First-principles data

We ran HSE06 on ZrBrCl (space group P-6m2) and found that its calculated smallest direct band-gap energy Eg,dir is 1.93 eV.
When AgSn4Te4I (space group I4/m) is calculated with HSE06, the calculated smallest direct band-gap energy Eg,dir is 0.91 eV.